First-principles data

formula	case	functional	remark	total electron-impact ionization cross section at 12 eV [Å²]	total electron-impact ionization cross section at 15 eV [Å²]	total electron-impact ionization cross section at 20 eV [Å²]	total electron-impact ionization cross section at 30 eV [Å²]	total electron-impact ionization cross section at 50 eV [Å²]	total electron-impact ionization cross section at 70 eV [Å²]
gaseous SiF(OEt)	name: ethoxofluorosilicon	binary-encounter-Bethe (BEB) theory on Hartree-Fock orbitals with an ωB97M-V threshold	not checked against measurements	0.314	1.01	2.86	6.12	9.10	9.97
gaseous ZrOCl2	name: dichlorooxozirconium	binary-encounter-Bethe (BEB) theory on Hartree-Fock orbitals with an ωB97M-V threshold	not checked against measurements; Hartree-Fock's electronic state may differ from DFT's	0.107	1.28	4.12	7.66	10.6	11.3
gaseous ZnEt(OSiH3)	name: ethyl(siloxo)zinc	binary-encounter-Bethe (BEB) theory on Hartree-Fock orbitals with an ωB97M-V threshold	not checked against measurements	0.296	1.48	4.37	8.63	12.2	13.2
gaseous Zn(OH)2	name: dihydroxozinc	binary-encounter-Bethe (BEB) theory on Hartree-Fock orbitals with an ωB97M-V threshold	not checked against measurements	0.0942	0.638	1.78	3.63	5.52	6.24
gaseous SiOI2	name: diiodooxosilicon	binary-encounter-Bethe (BEB) theory on Hartree-Fock orbitals with an ωB97M-V threshold	not checked against measurements	0.518	2.60	5.96	10.0	12.8	13.1
gaseous Al(SiH3)Cl2	name: dichloro(silyl)aluminium	binary-encounter-Bethe (BEB) theory on Hartree-Fock orbitals with an ωB97M-V threshold	not checked against measurements	0.268	1.74	5.22	9.67	12.7	13.0
gaseous AsO2I	name: iododioxoarsenic	binary-encounter-Bethe (BEB) theory on Hartree-Fock orbitals with an ωB97M-V threshold	not checked against measurements	0.156	1.20	3.39	6.48	9.02	9.60
gaseous IrF3	name: iridium trifluoride	binary-encounter-Bethe (BEB) theory on Hartree-Fock orbitals with an ωB97M-V threshold	not checked against measurements; Hartree-Fock's electronic state may differ from DFT's	0.0284	0.217	1.04	3.30	5.69	6.68
gaseous AsF2Cl	name: chlorodifluoroarsine	binary-encounter-Bethe (BEB) theory on Hartree-Fock orbitals with an ωB97M-V threshold	not checked against measurements	0.0169	0.507	1.79	4.24	6.60	7.36
gaseous PH2F	name: fluorophosphine	binary-encounter-Bethe (BEB) theory on Hartree-Fock orbitals with an ωB97M-V threshold	not checked against measurements	0.191	0.650	1.54	3.08	4.40	4.75
gaseous FeO(OH)2	name: dihydroxooxoiron	binary-encounter-Bethe (BEB) theory on Hartree-Fock orbitals with an ωB97M-V threshold	not checked against measurements; its ionization threshold is unsure; Hartree-Fock's electronic state may differ from DFT's	0.0563	0.376	1.63	3.86	6.18	7.08
gaseous TaO2Br	name: bromodioxotantalum	binary-encounter-Bethe (BEB) theory on Hartree-Fock orbitals with an ωB97M-V threshold	not checked against measurements; Hartree-Fock's electronic state may differ from DFT's	0.153	1.20	3.67	6.86	9.51	10.2
gaseous ScCl2(NCO)	name: dichloro(isocyanato)scandium	binary-encounter-Bethe (BEB) theory on Hartree-Fock orbitals with an ωB97M-V threshold	not checked against measurements; Hartree-Fock's electronic state may differ from DFT's	0.0757	1.29	4.21	8.38	11.9	12.9
gaseous iPrOH	name: isopropanol	binary-encounter-Bethe (BEB) theory on Hartree-Fock orbitals with an ωB97M-V threshold	not checked against measurements	0.151	0.684	2.63	5.85	8.81	9.62
gaseous SiMe3(OH)	name: hydroxytrimethylsilane	binary-encounter-Bethe (BEB) theory on Hartree-Fock orbitals with an ωB97M-V threshold	not checked against measurements	0.248	1.07	4.10	8.61	12.4	13.3
gaseous FeOF	name: fluorooxoiron	binary-encounter-Bethe (BEB) theory on Hartree-Fock orbitals with an ωB97M-V threshold	not checked against measurements; its ionization threshold is unsure; Hartree-Fock's electronic state may differ from DFT's; a ground state's spin is unsure	0.0120	0.133	0.931	2.44	4.05	4.73
gaseous CrO2Br	name: bromodioxochromium	binary-encounter-Bethe (BEB) theory on Hartree-Fock orbitals with an ωB97M-V threshold	not checked against measurements; its ionization threshold is unsure; Hartree-Fock's electronic state may differ from DFT's	0.195	1.17	2.95	5.65	7.98	8.61
gaseous ZrCl(OMe)3	name: chlorotrimethoxozirconium	binary-encounter-Bethe (BEB) theory on Hartree-Fock orbitals with an ωB97M-V threshold	not checked against measurements; Hartree-Fock's electronic state may differ from DFT's	0.445	2.28	6.15	12.4	17.9	19.5
gaseous BiBr3	name: bismuth tribromide	binary-encounter-Bethe (BEB) theory on Hartree-Fock orbitals with an ωB97M-V threshold	not checked against measurements	0.677	3.55	7.87	12.7	15.9	15.9
gaseous RuO2Br	name: bromodioxoruthenium	binary-encounter-Bethe (BEB) theory on Hartree-Fock orbitals with an ωB97M-V threshold	not checked against measurements; Hartree-Fock's electronic state may differ from DFT's	0.306	1.37	3.38	6.49	9.20	9.94
gaseous TaCl5(C2H4)	name: pentachloro(ethylene)tantalum	binary-encounter-Bethe (BEB) theory on Hartree-Fock orbitals with an ωB97M-V threshold	not checked against measurements; Hartree-Fock's electronic state may differ from DFT's	0.175	2.11	7.71	15.5	21.9	23.2
gaseous InF3(NHMe2)	name: (dimethylamine)trifluoroindium	binary-encounter-Bethe (BEB) theory on Hartree-Fock orbitals with an ωB97M-V threshold	not checked against measurements	0.0208	0.235	2.11	6.14	10.7	12.5
gaseous SiCl3(OiPr)	name: trichloro(isopropoxy)silane	binary-encounter-Bethe (BEB) theory on Hartree-Fock orbitals with an ωB97M-V threshold	not checked against measurements	0.233	1.63	6.12	12.9	18.8	20.2
gaseous BCl3(NCMe)	name: (acetonitrile)trichloroboron	binary-encounter-Bethe (BEB) theory on Hartree-Fock orbitals with an ωB97M-V threshold	not checked against measurements	0.432	2.46	6.20	11.6	16.2	17.1